{"formula": "clean (111) surface of CuO", "case": "top Cu atom (originally bonded to 3 O) carrying 1 acnac (the surface has 1 H on its O atoms; acnac = 4-iminopent-2-en-2-olate), simulation cell with a 1.39 nm² cross-section parallel to the surface", "xc": "r2SCAN+rVV10", "remark": "r2SCAN+rVV10 distorts this crystal's cell", "Bader charge of the Cu atom [e]": 1.11, "summed ligand Bader charge [e]": -0.56, "outward displacement of the Cu atom [Å]": 0.20, "d_min(Cu–surface) [Å]": 1.93, "CN of Cu to the surface (remaining bonds, excluding ligands)": 3}